Computed values

SrIrRhO$_{6}$ in #149 was studied in DFT-LDA (remark: doubtful), where its volume equals 13 A^3/atom.
Within HSE06 hybrid DFT, CdZn$_{2}$O$_{3}$ in #156 (remark: without LO-TO splitting) is found to have a highest optical phonon frequency at Γ of 584 cm^-1.